formula, case, theory, remark, result
bare Mo(110) versus β-Si3N4(0001) with 6.0 OH and 6.0 NH per nm², "initial uptake of MoCl5 after the inhibitor 3-hexyne (100 Pa; a layer with a one-molecule gap in each cell wherever it stays), under 10 Pa of precursor", transition-state theory on optB88-vdW//r²SCAN+rVV10 (no better than guessing on published processes), "r2SCAN+rVV10 missed its lab check on sticking probabilities; first steps on ideal surfaces, not a film's selectivity; the limits are for a further step that takes 1 s or no time; the slab has a lower form; this approach missed its lab check on selectivity; uptake on Mo(110) may be too high; uptake on hydroxylated Si3N4 may be too high", lower limit of log10 of the uptake rate on Mo(110) over that on hydroxylated Si3N4 (250 °C) 0.0; upper limit of log10 of the uptake rate on Mo(110) over that on hydroxylated Si3N4 (250 °C) 4.1
amorphous oxide with a metal composition of In:Ga:Zn = 1:1:2, "Zn atom (bonded to 4 O at 1.89 to 2.44 Å), quenched structure 5, no defects", r²SCAN with semicore states, such values missed their lab check; a learned potential made the glass, quadrupole coupling C_Q of ⁶⁷Zn 44.5 MHz
second intermediate in the aqueous cleavage of the Ti-O bond of Ti(OH)2F-OTi(OH)3 (a cluster model of TiO2) by H2O2 (keeping its O-O bond), "3 further explicit waters, etchant at 1 mol/L, a path on which the metal first binds the new group; at this point: with the bond whole and a new group other than water on the metal", B3LYP-D4/C-PCM, -, Ti-O distance (bond to the leaving group) 1.792 Å
bare Mo(110), "bis(acetylacetonato)dioxomolybdenum adsorbed on a full inhibitor layer of (dimethylamino)trimethylsilane (bound by SiMe3(NMe2) → SiC5H14N* + ½ H2; 2.0 per nm²), 1.54 nm² cell", transition-state theory on rev-vdW-DF2//r²SCAN+rVV10, "not checked against measurements; the inhibitors move aside, over an unknown barrier; with estimated vibrations", Arrhenius activation energy of molecular desorption (250 °C) 2.98 eV; log10 of the rate constant of molecular desorption in s⁻¹ (150 °C) -13.3; log10 of the rate constant of molecular desorption in s⁻¹ (250 °C) -6.5; log10 of the rate constant of molecular desorption in s⁻¹ (350 °C) -1.9